DFT results

- ScInN2 (Cm), +3.6% shear strain between [001] and [010]: DFT (PBE) total energy per atom referenced to zero strain 2.413 meV/atom, tangential stress 1.413 GPa
- InAlSb2 (P3m1): DFT (PBEsol) V/N 31.6 Å³/atom